Computed values

According to transition-state theory on r2SCAN+rVV10, a single Si adatom on Au(111) (remark: this method missed its lab check on barriers; the prefactor is assumed, and may be tenfold off) has an exchange frequency per pathway with a surface atom at 25 °C of 1.6e+06 s⁻¹, an exchange frequency per pathway with a surface atom at 100 °C of 3.2e+07 s⁻¹, an exchange frequency per pathway with a surface atom at 250 °C of 1e+09 s⁻¹ and an exchange frequency per pathway with a surface atom at 400 °C of 6.8e+09 s⁻¹.